{"formula": "δ-Pd2Al3", "sg": "P-3m1", "xc": "optB86b-vdW", "density of states within about 0.4 eV of the Fermi energy [states/eV per atom]": 0.242}
{"formula": "RhCoAl2", "sg": "Fm-3m", "case": "Ru substituting for Co, 1 in 8", "xc": "r2SCAN+rVV10", "density of states within about 0.4 eV of the Fermi energy [states/eV per atom]": 0.297}
{"formula": "tantalum niobium carbide (TaNb2C2)", "sg": "R-3m", "xc": "PBEsol", "density of states within about 0.4 eV of the Fermi energy [states/eV per atom]": 0.402}
{"formula": "Mg2VO4", "sg": "Fd-3m", "xc": "AM05", "density of states within about 0.4 eV of the Fermi energy [states/eV per atom]": 0.372, "spin polarisation of the electronic states near the Fermi level [%]": 99.53, "maximum atom-resolved spin moment [μB]": 0.957}
{"formula": "Rh7In", "sg": "Fm-3m", "case": "Ag substituting for In, 1 in 4", "xc": "PBEsol", "density of states within about 0.4 eV of the Fermi energy [states/eV per atom]": 1.160}
{"formula": "zirconium tantalum carbide (ZrTa4C5)", "sg": "I4/mmm", "case": "titanium substituting for tantalum (Ti_Ta) (site 2 of 2), 1 in 20", "xc": "r2SCAN+SOC", "density of states within about 0.4 eV of the Fermi energy [states/eV per atom]": 0.287}
{"formula": "intermetallic Ru3RhAl4", "sg": "P4/mmm", "xc": "TM", "remark": "doubtful", "density of states within about 0.4 eV of the Fermi energy [states/eV per atom]": 0.575}
{"formula": "Fe13Si2", "sg": "P-1", "case": "Pb substituting for Si, 1 in 4", "xc": "PBEsol", "remark": "doubtful: it relaxed to a cell whose proportions differ from the given one's by over 8%", "density of states within about 0.4 eV of the Fermi energy [states/eV per atom]": 0.871, "spin polarisation of the electronic states near the Fermi level [%]": 12.63, "total magnetization of the cell [μB]": 52.17, "maximum atom-resolved spin moment [μB]": 2.393}
{"formula": "intermetallic Y4Cu3Zn", "sg": "P4/mmm", "xc": "HISS", "density of states within about 0.4 eV of the Fermi energy [states/eV per atom]": 0.515}
{"formula": "intermetallic Zr4NbGa3", "sg": "I4/mcm", "xc": "PBEsol", "density of states within about 0.4 eV of the Fermi energy [states/eV per atom]": 0.951}
{"formula": "Cu2ZnGeSTe3", "sg": "Cm", "xc": "r2SCAN", "density of states within about 0.4 eV of the Fermi energy [states/eV per atom]": 0.109}
{"formula": "Fe5Pt2PdNi2", "sg": "P4/mmm", "case": "Co substituting for Pt, 25% Co", "xc": "WC", "density of states within about 0.4 eV of the Fermi energy [states/eV per atom]": 0.869, "spin polarisation of the electronic states near the Fermi level [%]": -58.46, "total magnetization of the cell [μB]": 34.42, "maximum atom-resolved spin moment [μB]": 2.846}
{"formula": "lanthanum hydride (La2H5)", "sg": "I41/amd", "case": "neutral hydrogen self-interstitial (H_i), 28-atom cell", "xc": "HSE06", "density of states within about 0.4 eV of the Fermi energy [states/eV per atom]": 0.118}
{"formula": "intermetallic MoAl3Cu2", "sg": "Imm2", "xc": "HSE06", "density of states within about 0.4 eV of the Fermi energy [states/eV per atom]": 0.238}
{"formula": "cobalt nickel boride (CoNi3B4)", "sg": "Cm", "xc": "r2SCAN", "density of states within about 0.4 eV of the Fermi energy [states/eV per atom]": 0.365, "excess enthalpy over a mechanical mixture of Cmcm NiB and Cmcm CoB [meV per atom]": -1.583}
{"formula": "intermetallic CuPd6AuSn4", "sg": "P-3m1", "case": "magnesium substituting for gold (Mg_Au), 1 in 4", "xc": "r2SCAN", "density of states within about 0.4 eV of the Fermi energy [states/eV per atom]": 0.311}